First-principles data

Task: estimate the DD-PBE0 result for interstitial hydrogen in amorphous indium aluminum zinc oxide (In:Al:Zn = 3:1:2) (averaged over sites) (remark: a learned potential made the glass; leaves out levels buried in the valence band, so may be too shallow).
Answer: filled Kohn-Sham level of H relative to the conduction band minimum (charge -1) -2.81 eV

Q: What does rev-vdW-DF2 give for the reaction TiCpCl3* + H* → TiCl3* + CpH* on Si-terminated C54-TiSi2(111) precovered with 13.9 H per nm² (supercell area of 1.36 nm²) (remark: this method missed its lab check on clean surfaces' barriers; the barrier may be too high, as the path starts above the reactants' lowest state; the surface itself rearranges; the layer rearranges into a higher form than its reference, and a lower one may exist; may include a further rebuilding of the surface; the clean surface's value is doubtful; only an estimate, as no saddle converged; further bonds break past the saddle)?
A: The energy of the transition state less that on the clean surface, both relative to the gas is 1.97 eV.

Q: What does r²SCAN molecular dynamics give for the recoil ejection of Zn from the surface of bare zinc-blende ZnS(110) (momentum imparted along the outward normal to Zn lying 0.56 Å below the uppermost atom and held to the surface by 3 Zn-S bonds, 1.22 nm² surface cell at 0 K) (remark: not checked against measurements; from the kinematics of one elastic head-on hit from behind, so not a sputtering threshold)?
A: The minimum He ion energy to give the threshold recoil is 33.2 eV, the minimum Ne ion energy to give the threshold recoil is 10.0 eV, the minimum Ar ion energy to give the threshold recoil is 7.67 eV, the minimum Kr ion energy to give the threshold recoil is 7.33 eV, the minimum Xe ion energy to give the threshold recoil is 8.13 eV and the minimum electron energy to give the threshold recoil is 183 keV.

Q: What does ωB97M-V/C-PCM//B3LYP-D4 give for the aqueous cleavage of the Si-Si bond of SiF-Si at a corner of a ten-atom cage cut from silicon and capped with H, as on a (111) face (a cluster model of silicon) by water (helped by H3PO4) (3 further explicit waters, etchant at 1 mol/L, associative path) (remark: this method missed its lab check; the change with temperature is unreliable)?
A: The log10 of the Eyring rate per bond in s⁻¹ (80 °C, 1 mol/L of etchant) is -5.2 and the log10 of the Eyring rate per bond in s⁻¹ (160 °C, 1 mol/L of etchant) is -3.9.

Task: estimate the RPBE at r²SCAN's lattice result for F on O's site next to Si on Ge's site in α-quartz GeO2 [P3121] (charge +1, C1 symmetry, local vibrational mode: the highest of 9) (remark: its lab check passed, but had no case like this; may lie within the host's longitudinal optical band).
Answer: harmonic wavenumber 992 cm-1

Task: estimate the r²SCAN+rVV10 result for a single Zr adatom at a close-packed step of Mo(110) (remark: this method missed its lab check on barriers; the slab's magnetism may be an artefact).
Answer: hopping barrier on the upper terrace 0.314 eV, hopping barrier along the step's foot 0.461 eV, barrier for descending the step by a hop, from its upper edge 1.468 eV, Ehrlich-Schwoebel barrier by a hop (descent saddle less terrace saddle) 1.566 eV, barrier for descending the step by exchange, from its upper edge 0.973 eV and Ehrlich-Schwoebel barrier by exchange (descent saddle less terrace saddle) 1.071 eV

Task: estimate the DFT-HSE06 result for an O vacancy whose neighbors include 2 N in place of 2 O, near the interface of a-SiO2 on a-InGaZnO4 (1.6 Å into the a-SiO2 from interface 1) (remark: one site in one model).
Answer: net spin moment (charge state +4) 0.00 μB

Task: estimate the RPBE//r²SCAN+rVV10 result for the etch step (*O)3SiF + CF2(g) → (*O)2SiF-CF2-*O (CF2 inserting into the Si-O back bond) on amorphous SiO2 with 4.1 F per nm² (at a site with one Si that starts bonded to F at 1.56, O at 1.61, O at 1.62 and O at 1.64 Å, whose 1.62 Å bond breaks, 1.45 nm² cell) (remark: not checked against measurements; one patch of a glass that a learned potential made; one site of one small amorphous model; the surface is metastable, as it has a lower form).
Answer: adsorption energy before reaction (negative if bound) 0.28 eV and reaction energy (from the separated reactants to the product) -0.96 eV